NbV2Au9 in P-3m1 was studied in HSEsol (remark: doubtful: the cell and its end members may not have kept one structure), where its ΔE_mix vs. Pm-3m VAu3 and Pm-3m NbAu3 equals -29.66 meV atom⁻¹. Nb2VAu9 in P-3m1 was studied in DFT-PBEsol (remark: doubtful: the cell and its end members may not have kept one structure), where its ΔE_mix vs. Pm-3m VAu3 and Pm-3m NbAu3 equals -13.41 meV atom⁻¹.